First-principles data

FeOCl, sheet by PBEsol (remark: not the ground state) → electronic DOS in a window of about ±0.2 eV centered on the Fermi energy 1.002 states/eV per atom, spin polarization around the Fermi energy -44.84 %, largest on-site spin moment 3.310 μB